Calculated properties

When a slab of Pca2_1 Hf0.5Zr0.5O2(111) in contact on both sides with the (111) surface of short-circuited rhodium electrodes (8 cation planes thick, ordered alloy, fcc Rh strained to fit the film, abrupt single-domain model, polarization counted from cubic fluorite, at the interface that the polarization points toward) is calculated with r2SCAN+rVV10 (remark: not checked against measurements), the number of contacts from film O to electrode Rh, normalized by interface area is 6.6 per nm², the shortest distance from a film oxygen atom to an electrode rhodium atom is 2.02 Å, the average O(film)–Rh(electrode) contact distance is 2.06 Å, the number of contacts from film Zr to electrode Rh, normalized by interface area is 17.7 per nm², the shortest distance from a film zirconium atom to an electrode rhodium atom is 2.87 Å and the average Zr(film)–Rh(electrode) contact distance is 3.35 Å.
When a short-circuited Rh(001)/BaTiO3(001)/Rh(001) capacitor with a tetragonal P4mm film (17 cation planes thick, ending in BaO, fcc Rh strained to fit the film, abrupt single-domain model, at the interface that the polarization points away from) is calculated with r2SCAN+rVV10 (remark: not checked against measurements), the number of contacts from film O to electrode Rh, normalized by interface area is 6.4 per nm², the shortest distance from a film oxygen atom to an electrode rhodium atom is 2.08 Å, the average O(film)–Rh(electrode) contact distance is 2.08 Å, the number of contacts from film Ba to electrode Rh, normalized by interface area is 31.8 per nm², the shortest distance from a film barium atom to an electrode rhodium atom is 2.78 Å and the average Ba(film)–Rh(electrode) contact distance is 3.54 Å.
When a shorted capacitor of tetragonal (P4mm) PbTiO3 (001) between Rh-ended RhAl(001) electrodes (16 cation planes thick, ending in TiO2 below and PbO above, CsCl-type RhAl strained to fit the film, abrupt single-domain model, polarized away from the top interface, at the interface that the polarization points away from) is calculated with r2SCAN+rVV10 (remark: not checked against measurements; the electrode is strained by up to 7.8%), the number of contacts from film O to electrode Rh, normalized by interface area is 6.6 per nm², the shortest distance from a film oxygen atom to an electrode rhodium atom is 2.01 Å, the average O(film)–Rh(electrode) contact distance is 2.01 Å, the number of contacts from film Pb to electrode Rh, normalized by interface area is 6.6 per nm², the shortest distance from a film lead atom to an electrode rhodium atom is 2.63 Å and the average Pb(film)–Rh(electrode) contact distance is 2.63 Å.
We ran r2SCAN+rVV10 on a slab of Pca2_1 ZrO2(111) in contact on both sides with the (111) surface of short-circuited rhodium electrodes (6 cation planes thick, fcc Rh strained to fit the film, abrupt single-domain model, polarization counted from cubic fluorite, at the interface that the polarization points toward) (remark: not checked against measurements) and found that its number of contacts from film O to electrode Rh, normalized by interface area is 6.6 per nm², its shortest distance from a film oxygen atom to an electrode rhodium atom is 2.01 Å, its average O(film)–Rh(electrode) contact distance is 2.06 Å, its number of contacts from film Zr to electrode Rh, normalized by interface area is 30.6 per nm², its shortest distance from a film zirconium atom to an electrode rhodium atom is 2.87 Å and its average Zr(film)–Rh(electrode) contact distance is 3.31 Å.